Calculated properties

Crystal & Space group & System & Method & Remark & Result \\
\hline
In2Al6As7Sb & No. 156 & - & r2SCAN+D3(BJ)-ATM & - & calculated HOMO-LUMO gap 0.057 eV \\
LiOsF6 & No. 148 & - & B1WC & - & calculated HOMO-LUMO gap 2.990 eV; maximum site-projected spin moment 2.269 Bohr magnetons \\
Fr2NaTlCl6 & No. 225 & - & AM05+SOC & - & calculated HOMO-LUMO gap 1.898 eV \\
Pb4Sn4Se2SbTe5 & No. 160 & middle dopant pair & HSE06 & - & calculated HOMO-LUMO gap 0.000 eV \\
In6Al2P7Sb & No. 160 & neutral missing indium atom (site 6 of 6), 48-atom supercell & PBEsol & - & calculated HOMO-LUMO gap 0.000 eV \\
ordered InAs0.2Sb0.8 & No. 8 & - & r2SCAN & - & calculated HOMO-LUMO gap 0.000 eV \\
In2Si2O7 & C2/m & Ru substituting for In, 1 in 6 & r2SCAN+rVV10 & - & calculated HOMO-LUMO gap 0.724 eV \\
Rb3PoH & No. 166 & iodine dopant on a polonium site, 1-in-7 replacement & HSE06 & - & calculated HOMO-LUMO gap 0.000 eV \\
ordered GaP0.2Sb0.8 & No. 82 & neutral antimony on the phosphorus site, 40-atom supercell & LDA & - & calculated HOMO-LUMO gap 0.150 eV \\
VWMoMn & No. 216 & neutral missing molybdenum atom, 32-atom supercell & SOGGA & - & calculated HOMO-LUMO gap 0.000 eV \\
Ba3SiCl2 & No. 71 & selenium dopant on a chlorine site, 1-in-10 replacement & BEEF-vdW & - & calculated HOMO-LUMO gap 0.000 eV \\
Ag2CdSnS2Se2 & No. 42 & oxygen dopant on a sulfur site, 1-in-8 replacement & TPSS & doubtful: the k-points may have missed a band edge, or a crossing of bands & calculated HOMO-LUMO gap 0.027 eV \\
CsIn3 & F222 & Sn substituting for In (6-fold site), 1 in 18 & AM05 & - & calculated HOMO-LUMO gap 0.000 eV \\
FeSi-type RuGe & - & - & LDA & - & calculated HOMO-LUMO gap 0.130 eV \\
monoclinic indium digermanate & - & ruthenium dopant on an indium site, 1-in-6 replacement & HSE06 & - & calculated HOMO-LUMO gap 1.758 eV; net spin magnetisation per cell 1 Bohr magnetons; maximum site-projected spin moment 0.736 Bohr magnetons \\
AgCrTiS4 & P2/m & - & WC & - & calculated HOMO-LUMO gap 0.100 eV \\